Computed values

Ag4Sb2O5(0 0 1) surface (Pnna)
functional: DFT (r2SCAN)
surface energy per unit area: 0.28 J m-2

BaW2O6 (Cmcm), (120) surface
functional: DFT (r2SCAN)
surface energy per unit area: 0.97 J m-2

HfRuSb (F-43m), (110) surface
functional: DFT (r2SCAN)
surface energy per unit area: 1.54 J m-2

RhTa2Hf2(1 0 5) surface (I4/mmm)
functional: DFT (r2SCAN)
surface energy per unit area: 2.19 J m-2

wurtzite-derived ZnSiN2(1 1 0) surface
functional: r2SCAN+rVV10
remark: may be polar
surface energy per unit area: 2.57 J m-2

VTl3Se2S2(0 1 1) surface (Fmm2)
functional: r2SCAN+rVV10
surface energy per unit area: 0.33 J m-2

Sc5Ge2 (C2/c), (110) surface
functional: r2SCAN+rVV10
surface energy per unit area: 1.53 J m-2

Nb6Si5(1 0 1) surface (Ibam)
functional: DFT (r2SCAN)
surface energy per unit area: 2.11 J m-2

Lu2MgNi9 (R3m), (10-14) surface
functional: DFT (r2SCAN)
surface energy per unit area: 2.07 J m-2

Pt4Zr3Sb4(1 1 2) surface (I-42m)
functional: DFT (r2SCAN)
remark: may be polar
surface energy per unit area: 1.52 J m-2

Cu3Au-type Pt3Mg(2 2 1) surface
functional: DFT (r2SCAN)
surface energy per unit area: 1.80 J m-2

IrV2B2(1 1 0) surface (Pnnm)
functional: DFT (r2SCAN)
surface energy per unit area: 3.22 J m-2

Co3MnGe2(10-12) surface (P-3m1)
functional: DFT (r2SCAN)
surface energy per unit area: 1.59 J m-2

Rh7AlBa8F40(0 1 0) surface (P-1)
functional: DFT (r2SCAN)
remark: may be polar
surface energy per unit area: 0.58 J m-2

AlGaMgSe4(1 0 0) surface (I-4)
functional: DFT (r2SCAN)
surface energy per unit area: 0.54 J m-2

MoTa11Si24(2 1 -1) surface (C2)
functional: DFT (r2SCAN)
surface energy per unit area: 2.08 J m-2

Zr3Ge2(2 2 1) surface (P4/mbm)
functional: r2SCAN+rVV10
surface energy per unit area: 2.09 J m-2

Hg2GeSe4(1 0 3) surface (I-4)
functional: r2SCAN+rVV10
surface energy per unit area: 0.48 J m-2

GaIn15Sb16(0 4 1) surface (Cm)
functional: r2SCAN+rVV10
surface energy per unit area: 0.48 J m-2

ZrTaOs (Imma), (103) surface
functional: DFT (r2SCAN)
surface energy per unit area: 2.77 J m-2

Cu3SiO4(1 1 0) surface (I-42m)
functional: r2SCAN+U
surface energy per unit area: 0.73 J m-2

GaZn3O3N(11-21) surface (P3m1)
functional: DFT (r2SCAN)
remark: may be polar
surface energy per unit area: 1.65 J m-2

Ta2ZrC2(01-15) surface (R-3m)
functional: r2SCAN+rVV10
surface energy per unit area: 2.53 J m-2

NiCoAs2(01-11) surface (P-3m1)
functional: DFT (r2SCAN)
surface energy per unit area: 1.07 J m-2

Zn5Mo(1 3 0) surface (Cmmm)
functional: DFT (r2SCAN)
surface energy per unit area: 1.43 J m-2

BeLi2GeO4(1 2 1) surface (I-4)
functional: DFT (r2SCAN)
remark: may be polar
surface energy per unit area: 1.59 J m-2

Ga7Ni5Ho(0 0 1) surface (Imm2), NSP calculation
functional: DFT (r2SCAN)
surface energy per unit area: 1.36 J m-2

SnBi11F36(0 1 1) surface (C2)
functional: DFT (r2SCAN)
remark: perhaps lowered by a distortion
surface energy per unit area: 0.35 J m-2

Fe4MnSiB2(1 0 2) surface (I4/mcm)
functional: DFT (r2SCAN)
surface energy per unit area: 2.40 J m-2

Sn11MgBa4O16(1 0 0) surface (Pm)
functional: DFT (r2SCAN)
surface energy per unit area: 0.38 J m-2

Sn3Ni2Ca3(0 1 0) surface (Cmcm), NSP calculation
functional: DFT (r2SCAN)
surface energy per unit area: 0.60 J m-2

Ag5LaBa2Se6(3 1 -1) surface (C2/m)
functional: r2SCAN+rVV10
surface energy per unit area: 0.56 J m-2